Calculated properties

HSEsol run on La-Ni-Zn-Ga compound LaNiZnGa2 (#119) finished: softest optical mode frequency at q = 0 (negative if unstable) = 26.52 cm^-1
PET-OMAD-S (machine-learned potential) run on Pb5CdS6 (lead cadmium sulfide) (#12) finished: softest optical mode frequency at q = 0 (negative if unstable) = 44.23 cm^-1
r2SCAN meta-GGA run on RbK2TlBr4 (rubidium potassium thallium bromide) (#10) finished: softest optical mode frequency at q = 0 (negative if unstable) = 30.17 cm^-1, mean clamped-ion dielectric constant = 2.833, directionally averaged long-wavelength refractive index = 1.683
HSE06 hybrid DFT run on L21 InPd2Mn, (001) plane strained biaxially by +0.75% finished: softest optical mode frequency at q = 0 (negative if unstable) = 104.2 cm^-1
HSE06+D3(BJ) run on HfPt3S8 (hafnium platinum sulfide) (#164) finished: softest optical mode frequency at q = 0 (negative if unstable) = 28.72 cm^-1
HSE03 run on Nb-Co compound Nb2Co (#140) finished: softest optical mode frequency at q = 0 (negative if unstable) = 131.8 cm^-1
r2SCAN meta-GGA run on MnRh2Ga (Fm-3m), +1.5% uniaxial strain along [001] finished: softest optical mode frequency at q = 0 (negative if unstable) = 179.7 cm^-1
r2SCAN meta-GGA run on NaSnH (sodium tin hydride) (#40) finished: softest optical mode frequency at q = 0 (negative if unstable) = 36.50 cm^-1
DFT (PBEsol) run on antiperovskite InLa3O finished: softest optical mode frequency at q = 0 (negative if unstable) = 88.18 cm^-1, total EPC strength λ = 0.299, electronic MFP λe (T = 300 K) = 8.215 nm
r2SCAN meta-GGA run on YNbO4 (yttrium niobium oxide) (#12) finished: softest optical mode frequency at q = 0 (negative if unstable) = -47.99 cm^-1, mean clamped-ion dielectric constant = 3.978, directionally averaged long-wavelength refractive index = 1.994
PBEsol+D3(BJ)-ATM+SOC run on IrSF (#156), under 6 GPa finished: softest optical mode frequency at q = 0 (negative if unstable) = 268.8 cm^-1
r2SCAN+D3(BJ) run on gamma-InSe (R3m), -3% uniaxial strain along [1-100] finished: softest optical mode frequency at q = 0 (negative if unstable) = 39.55 cm^-1